We ran hybrid DFT (HSE06) on strontium bismuth oxide (Sr4Bi2O) in P21/m and found that its theoretical minimum vertical gap between the valence and conduction bands is 0.57 eV, its theoretical energy gap including spin-orbit interaction is 0.13 eV and its theoretical lowest direct energy gap with spin–orbit effects is 0.13 eV.

When V4O3F9 in P1 is calculated with r2SCAN+U, the theoretical minimum vertical gap between the valence and conduction bands is 0.96 eV.

We ran DFT (r2SCAN) on Li2BaSrAsP in P3m1 and found that its theoretical minimum vertical gap between the valence and conduction bands is 1.51 eV.

We ran r2SCAN+U on lithium manganese oxide (Li5Mn5O12) in C2/m and found that its theoretical minimum vertical gap between the valence and conduction bands is 1.08 eV.

When thallium palladium platinum sulfide (Tl2PdPt3S6) in P-3m1 is calculated with DFT (r2SCAN), the theoretical minimum vertical gap between the valence and conduction bands is 0.51 eV and the theoretical energy gap including spin-orbit interaction is 0.42 eV.

When BaPdH2Cl8 in P-1 is calculated with hybrid DFT (HSE06), the theoretical minimum vertical gap between the valence and conduction bands is 2.59 eV and the theoretical energy gap including spin-orbit interaction is 2.52 eV.

When lithium uranium tin selenide (Li2USnSe4) in P2/m is calculated with DFT (r2SCAN), the theoretical minimum vertical gap between the valence and conduction bands is 0.47 eV and the theoretical energy gap including spin-orbit interaction is 0.40 eV.

We ran hybrid DFT (HSE06) on RbSbP2S6 in P21 and found that its theoretical minimum vertical gap between the valence and conduction bands is 3.13 eV, its theoretical energy gap including spin-orbit interaction is 3.07 eV and its theoretical lowest direct energy gap with spin–orbit effects is 3.09 eV.

We ran hybrid DFT (HSE06) on elpasolite-type Rb2NaAlF6 and found that its theoretical minimum vertical gap between the valence and conduction bands is 9.46 eV and its theoretical energy gap including spin-orbit interaction is 9.45 eV.

When plutonium titanium fluoride (PuTiF7) in P21 is calculated with hybrid DFT (HSE06), the theoretical minimum vertical gap between the valence and conduction bands is 2.24 eV.

We ran hybrid DFT (HSE06) on strontium thorium plutonium nitride (Sr3Th2PuN6) in C2/m and found that its theoretical minimum vertical gap between the valence and conduction bands is 1.43 eV.

When beta-calcium tetrahydroborate in P42/m is calculated with hybrid DFT (HSE06), the theoretical minimum vertical gap between the valence and conduction bands is 6.75 eV and the theoretical energy gap including spin-orbit interaction is 6.57 eV.

When K2GeSe2S in P-1 is calculated with r2SCAN+rVV10, the theoretical minimum vertical gap between the valence and conduction bands is 2.36 eV.

We ran hybrid DFT (HSE06) on RbAgMnCl6 in C2 and found that its theoretical minimum vertical gap between the valence and conduction bands is 1.67 eV.

When sodium phosphide (NaP5) in Pnma is calculated with DFT (r2SCAN), the theoretical minimum vertical gap between the valence and conduction bands is 1.60 eV.

When HfI2Cl2 in P2/c is calculated with r2SCAN+rVV10, the theoretical minimum vertical gap between the valence and conduction bands is 2.76 eV and the theoretical energy gap including spin-orbit interaction is 2.57 eV.